Computed values

MoSeTe/PtTeSe bilayer by r²SCAN+rVV10 with HSE06 band edges → CBO (top layer relative to the bottom layer) 0.891 eV
WTe2/MoxW1−xS2 (x = 0.25) bilayer by r²SCAN+rVV10 with HSE06 band edges → CBO (top layer relative to the bottom layer) 0.281 eV